Simulation summary

r2SCAN gives MgLa3N (Pmmm) (-1% biaxial strain parallel to (010)) a longest N–neighbour distance in the first coordination sphere of 2.602 Å and a lattice strain perpendicular to the (010) planes of 0.618 %.